Q: What does SevenNet-l3i5 (machine-learned potential) give for MnFe₃ (Pm3̄n) (remark: doubtful: the cell and its end members may not have kept one structure)?
A: The mixing energy relative to Mn and Fe in the Pm3̄n structure is -7.738 meV per atom.